Calculated properties

rutile-type TiO2 with 2 substitutional Ga on the Ti sublattice and 1 vacancy on the O sublattice per 8-formula-unit cell, lowest-energy configuration found, (110) film under -2% biaxial strain, space group Cm, ideal rutile axes with a ≤ b by PBEsol on r²SCAN+rVV10 geometries (remark: not checked against measurements; for one orientation of the dopants) -> average gallium Born charge along a 3.19 e, average Z*_bb(Ga) 3.19 e, mean Born effective charge Z*_cc of Ga 3.93 e, average titanium Born charge along a 5.69 e, average Z*_bb(Ti) 5.69 e, mean Born effective charge Z*_cc of Ti 6.44 e